Within PBE0-D3(BJ)//ωB97X-D3(BJ), gaseous Ru(iPrCp)⁻ (triplet, anion of: (isopropylcyclopentadienyl)ruthenium) (remark: the singlet is spin-contaminated, so the true gap is probably about twice this; a ground state's spin is unsure) is found to have a singlet energy relative to the triplet (without ZPE) of 0.23 eV.
gaseous TaF (name: tantalum monofluoride) was studied in PBE0-D3(BJ)//ωB97X-D3(BJ) (remark: the singlet is spin-contaminated, so the true gap is probably about twice this), where its singlet energy relative to the triplet (without ZPE) equals 0.29 eV.
Within r2SCAN-D4//ωB97X-D3(BJ), gaseous MoOCl⁺ (triplet, cation of: chlorooxomolybdenum) (remark: the singlet is spin-contaminated, so the true gap is probably about twice this) is found to have a singlet energy relative to the triplet (without ZPE) of 0.17 eV.
gaseous Ru(NMe2)2 (name: bis(dimethylamido)ruthenium) was studied in ωB97M-V//ωB97X-D3(BJ) (remark: the singlet is spin-contaminated, so the true gap is probably about twice this), where its singlet energy relative to the triplet (without ZPE) equals 0.19 eV.
Within r2SCAN-D4//ωB97X-D3(BJ), gaseous WCl2Br3⁻ (triplet, anion of: tribromodichlorotungsten) (remark: the singlet is spin-contaminated, so the true gap is probably about twice this) is found to have a singlet energy relative to the triplet (without ZPE) of 0.33 eV.
gaseous Se(OEt)⁺ (triplet, cation of: ethoxoselenium) was studied in PBE0-D3(BJ)//ωB97X-D3(BJ) (remark: the singlet is spin-contaminated, so the true gap is probably about twice this), where its singlet energy relative to the triplet (without ZPE) equals 0.25 eV.
gaseous TaCl2⁺ (triplet, cation of: tantalum dichloride) was studied in PBE0-D3(BJ)//ωB97X-D3(BJ) (remark: the singlet is spin-contaminated, so the true gap is probably about twice this), where its singlet energy relative to the triplet (without ZPE) equals 0.21 eV.
gaseous Te(SiH3)⁺ (triplet, cation of: (silyl)tellurium) was studied in r2SCAN-D4//ωB97X-D3(BJ) (remark: the singlet is spin-contaminated, so the true gap is probably about twice this), where its singlet energy relative to the triplet (without ZPE) equals 0.33 eV.